Computed values

formula, case, theory, remark, result
bilayer of ZrSSe (S-Zr-Se from the bottom) with its upper layer shifted 5/6 of the cell's long diagonal from AbC CaB stacking, "upper-case anion and lower-case cation sites, lettered from below, AbC AbC located at 1/3", r2SCAN+rVV10, not checked against measurements, stacking energy relative to AbC AbC 54.24 meV per unit cell; d_int (distance between the layers' facing atomic planes) 3.423 Å; electrostatic potential offset between vacuum plateaus (top minus bottom) -149.2 mV
AbC BcA stacking configuration of parallel bilayer GeI2, "stacking written from the bottom layer up, anion sites capitalized", rev-vdW-DF2, not checked against measurements; sensitive to the choice of valence shells, stacking energy relative to AbC AbC 5.05 meV per unit cell; d_int (distance between the layers' facing atomic planes) 3.407 Å